DFT results

Within r2SCAN with spin–orbit coupling, cubic Y3InC (Pm-3m) (r2SCAN-relaxed structure) (remark: its Fermi surface is small, so slight doping could change this greatly) is found to have a ballistic conductance per area (across the (001) plane) of 0.0265 ×10¹⁵ S/m², a ballistic conductance per area (across the (110) plane) of 0.0243 ×10¹⁵ S/m² and a ballistic conductance per area (across the (111) plane) of 0.0249 ×10¹⁵ S/m².

Within LAK, YRu2Ge2 (I4/mmm) (r2SCAN structure) is found to have a ballistic conductance per area (across the (001) plane) of 0.623 ×10¹⁵ S/m², a ballistic conductance per area (across the (100) plane) of 0.449 ×10¹⁵ S/m², a ballistic conductance per area (across the (110) plane) of 0.435 ×10¹⁵ S/m², a ballistic conductance per area (across the (101) plane) of 0.486 ×10¹⁵ S/m² and a ballistic conductance per area (across the (111) plane) of 0.441 ×10¹⁵ S/m².

Within LAK, orthorhombic TaNiP2 (Pnma) (structure optimized with r2SCAN, axes chosen so that c > a > b) is found to have a ballistic conductance per area (across the (001) plane) of 0.230 ×10¹⁵ S/m², a ballistic conductance per area (across the (100) plane) of 0.319 ×10¹⁵ S/m², a ballistic conductance per area (across the (010) plane) of 0.296 ×10¹⁵ S/m², a ballistic conductance per area (across the (110) plane) of 0.304 ×10¹⁵ S/m², a ballistic conductance per area (across the (101) plane) of 0.313 ×10¹⁵ S/m² and a ballistic conductance per area (across the (011) plane) of 0.294 ×10¹⁵ S/m².

Within r2SCAN with spin–orbit coupling, Zr3AlN (Cmcm) (r2SCAN structure, axes a < c < b) is found to have a ballistic conductance per area (across the (001) plane) of 0.396 ×10¹⁵ S/m², a ballistic conductance per area (across the (100) plane) of 0.707 ×10¹⁵ S/m², a ballistic conductance per area (across the (010) plane) of 0.219 ×10¹⁵ S/m², a ballistic conductance per area (across the (110) plane) of 0.681 ×10¹⁵ S/m², a ballistic conductance per area (across the (101) plane) of 0.675 ×10¹⁵ S/m² and a ballistic conductance per area (across the (011) plane) of 0.353 ×10¹⁵ S/m².

Within LAK, tetragonal LiLaBi2 (P4/nmm) (r2SCAN-relaxed structure) (remark: without dispersion, so weakly bound layers or chains may lie too far apart) is found to have a ballistic conductance per area (across the (001) plane) of 0.0988 ×10¹⁵ S/m², a ballistic conductance per area (across the (100) plane) of 0.380 ×10¹⁵ S/m², a ballistic conductance per area (across the (110) plane) of 0.334 ×10¹⁵ S/m², a ballistic conductance per area (across the (101) plane) of 0.355 ×10¹⁵ S/m² and a ballistic conductance per area (across the (111) plane) of 0.323 ×10¹⁵ S/m².

Within DFT-PBEsol, sudburyite (PdSb) (P63/mmc) (r2SCAN structure) is found to have a ballistic conductance per area (across the (0001) plane) of 0.766 ×10¹⁵ S/m², a ballistic conductance per area (across the (10-10) plane) of 0.737 ×10¹⁵ S/m², a ballistic conductance per area (across the (11-20) plane) of 0.761 ×10¹⁵ S/m² and a ballistic conductance per area (across the (10-11) plane) of 0.737 ×10¹⁵ S/m².

Within hybrid DFT (HSE06), Pt5AlP (P4/mmm) (r2SCAN structure) is found to have a ballistic conductance per area (across the (001) plane) of 0.196 ×10¹⁵ S/m², a ballistic conductance per area (across the (100) plane) of 0.144 ×10¹⁵ S/m², a ballistic conductance per area (across the (110) plane) of 0.144 ×10¹⁵ S/m², a ballistic conductance per area (across the (101) plane) of 0.158 ×10¹⁵ S/m² and a ballistic conductance per area (across the (111) plane) of 0.149 ×10¹⁵ S/m².

cubic tin monophosphide (r2SCAN-relaxed structure) was studied in hybrid DFT (HSE06), where its ballistic conductance per area (across the (001) plane) equals 0.729 ×10¹⁵ S/m², its ballistic conductance per area (across the (110) plane) equals 0.831 ×10¹⁵ S/m² and its ballistic conductance per area (across the (111) plane) equals 0.873 ×10¹⁵ S/m².

Within DFT-PBEsol, hexagonal LuAgSn (P-62m) (r2SCAN-relaxed structure) is found to have a ballistic conductance per area (across the (0001) plane) of 0.152 ×10¹⁵ S/m², a ballistic conductance per area (across the (10-10) plane) of 0.0894 ×10¹⁵ S/m², a ballistic conductance per area (across the (11-20) plane) of 0.0872 ×10¹⁵ S/m² and a ballistic conductance per area (across the (10-11) plane) of 0.139 ×10¹⁵ S/m².

orthorhombic divanadium carbide (Pbcn) (structure optimized with r2SCAN, axes chosen so that b > c > a) was studied in LAK, where its ballistic conductance per area (across the (001) plane) equals 0.405 ×10¹⁵ S/m², its ballistic conductance per area (across the (100) plane) equals 0.393 ×10¹⁵ S/m², its ballistic conductance per area (across the (010) plane) equals 0.298 ×10¹⁵ S/m², its ballistic conductance per area (across the (110) plane) equals 0.364 ×10¹⁵ S/m², its ballistic conductance per area (across the (101) plane) equals 0.403 ×10¹⁵ S/m² and its ballistic conductance per area (across the (011) plane) equals 0.358 ×10¹⁵ S/m².

orthorhombic rhodium germanide (Pnma) (structure optimized with r2SCAN, axes chosen so that c > a > b) was studied in hybrid DFT (HSE06), where its ballistic conductance per area (across the (001) plane) equals 0.440 ×10¹⁵ S/m², its ballistic conductance per area (across the (100) plane) equals 0.306 ×10¹⁵ S/m², its ballistic conductance per area (across the (010) plane) equals 0.780 ×10¹⁵ S/m², its ballistic conductance per area (across the (110) plane) equals 0.692 ×10¹⁵ S/m², its ballistic conductance per area (across the (101) plane) equals 0.354 ×10¹⁵ S/m² and its ballistic conductance per area (across the (011) plane) equals 0.718 ×10¹⁵ S/m².

orthorhombic LaSn2 (Cmmm) (structure optimized with r2SCAN, axes chosen so that b > c > a) was studied in r2SCAN with spin–orbit coupling, where its ballistic conductance per area (across the (111) plane) equals 0.391 ×10¹⁵ S/m².

hexagonal LaPd5 (P6/mmm) (r2SCAN-relaxed structure) was studied in LAK, where its ballistic conductance per area (across the (0001) plane) equals 0.694 ×10¹⁵ S/m², its ballistic conductance per area (across the (10-10) plane) equals 0.509 ×10¹⁵ S/m², its ballistic conductance per area (across the (11-20) plane) equals 0.519 ×10¹⁵ S/m² and its ballistic conductance per area (across the (10-11) plane) equals 0.682 ×10¹⁵ S/m².

Within DFT-PBEsol, cubic Li3Pd (Fm-3m) (r2SCAN-relaxed structure) is found to have a ballistic conductance per area (across the (001) plane) of 0.594 ×10¹⁵ S/m², a ballistic conductance per area (across the (110) plane) of 0.547 ×10¹⁵ S/m² and a ballistic conductance per area (across the (111) plane) of 0.585 ×10¹⁵ S/m².

Within LAK, rhombohedral elemental mercury (R-3m) (r2SCAN-relaxed structure) (remark: the lattice has imaginary phonons at 295 K in one or more functionals) is found to have a ballistic conductance per area (across the (0001) plane) of 0.625 ×10¹⁵ S/m², a ballistic conductance per area (across the (10-10) plane) of 0.501 ×10¹⁵ S/m², a ballistic conductance per area (across the (11-20) plane) of 0.489 ×10¹⁵ S/m² and a ballistic conductance per area (across the (10-11) plane) of 0.531 ×10¹⁵ S/m².

Within DFT (r2SCAN), hexagonal zirconium ruthenium phosphide (r2SCAN-relaxed structure) is found to have a ballistic conductance per area (across the (0001) plane) of 0.739 ×10¹⁵ S/m², a ballistic conductance per area (across the (10-10) plane) of 0.282 ×10¹⁵ S/m², a ballistic conductance per area (across the (11-20) plane) of 0.281 ×10¹⁵ S/m² and a ballistic conductance per area (across the (10-11) plane) of 0.647 ×10¹⁵ S/m².

Within DFT-PBEsol, hexagonal PdBi (P63/mmc) (remark: not checked against measurements) is found to have a ballistic conductance per area (across the (0001) plane) of 0.746 ×10¹⁵ S/m², a ballistic conductance per area (across the (10-10) plane) of 0.787 ×10¹⁵ S/m², a ballistic conductance per area (across the (11-20) plane) of 0.809 ×10¹⁵ S/m², a ballistic conductance per area (across the (10-11) plane) of 0.764 ×10¹⁵ S/m² and a ballistic conductance per area (mean over all planes) of 0.764 ×10¹⁵ S/m².

Ru2P (Pnma) (r2SCAN structure, axes b < a < c) was studied in LAK, where its ballistic conductance per area (across the (111) plane) equals 0.320 ×10¹⁵ S/m².

Within DFT-PBEsol, orthorhombic SrMg2Pd (Cmcm) (structure optimized with r2SCAN, axes chosen so that b > c > a) is found to have a ballistic conductance per area (across the (001) plane) of 0.542 ×10¹⁵ S/m², a ballistic conductance per area (across the (100) plane) of 0.426 ×10¹⁵ S/m², a ballistic conductance per area (across the (010) plane) of 0.290 ×10¹⁵ S/m², a ballistic conductance per area (across the (110) plane) of 0.435 ×10¹⁵ S/m², a ballistic conductance per area (across the (101) plane) of 0.486 ×10¹⁵ S/m² and a ballistic conductance per area (across the (011) plane) of 0.489 ×10¹⁵ S/m².

Within RPBE, cubic Li2PtGa (F-43m) (remark: not checked against measurements) is found to have a ballistic conductance per area (across the (001) plane) of 0.863 ×10¹⁵ S/m², a ballistic conductance per area (across the (110) plane) of 0.816 ×10¹⁵ S/m², a ballistic conductance per area (across the (111) plane) of 0.815 ×10¹⁵ S/m² and a ballistic conductance per area (mean over all planes) of 0.831 ×10¹⁵ S/m².

Within TASK, hexagonal CaZn5 (P6/mmm) (remark: not checked against measurements) is found to have a ballistic conductance per area (across the (0001) plane) of 0.560 ×10¹⁵ S/m², a ballistic conductance per area (across the (10-10) plane) of 0.550 ×10¹⁵ S/m², a ballistic conductance per area (across the (11-20) plane) of 0.579 ×10¹⁵ S/m², a ballistic conductance per area (across the (10-11) plane) of 0.643 ×10¹⁵ S/m² and a ballistic conductance per area (mean over all planes) of 0.614 ×10¹⁵ S/m².

D024 TiPt3 (P63/mmc) (r2SCAN structure) was studied in DFT (r2SCAN), where its ballistic conductance per area (across the (0001) plane) equals 0.126 ×10¹⁵ S/m², its ballistic conductance per area (across the (10-10) plane) equals 0.0860 ×10¹⁵ S/m², its ballistic conductance per area (across the (11-20) plane) equals 0.0860 ×10¹⁵ S/m² and its ballistic conductance per area (across the (10-11) plane) equals 0.101 ×10¹⁵ S/m².

orthorhombic Sc3RhC4 (Immm) (r2SCAN-optimized geometry with lattice parameters a < b < c) was studied in LAK (remark: the lattice has imaginary phonons at 295 K in one or more functionals), where its ballistic conductance per area (across the (001) plane) equals 0.119 ×10¹⁵ S/m², its ballistic conductance per area (across the (100) plane) equals 0.491 ×10¹⁵ S/m², its ballistic conductance per area (across the (010) plane) equals 0.540 ×10¹⁵ S/m², its ballistic conductance per area (across the (110) plane) equals 0.495 ×10¹⁵ S/m², its ballistic conductance per area (across the (101) plane) equals 0.475 ×10¹⁵ S/m² and its ballistic conductance per area (across the (011) plane) equals 0.514 ×10¹⁵ S/m².

Within hybrid DFT (HSE06), AuBe5-type LuCu5 (r2SCAN-relaxed structure) is found to have a ballistic conductance per area (across the (001) plane) of 0.596 ×10¹⁵ S/m², a ballistic conductance per area (across the (110) plane) of 0.633 ×10¹⁵ S/m² and a ballistic conductance per area (across the (111) plane) of 0.610 ×10¹⁵ S/m².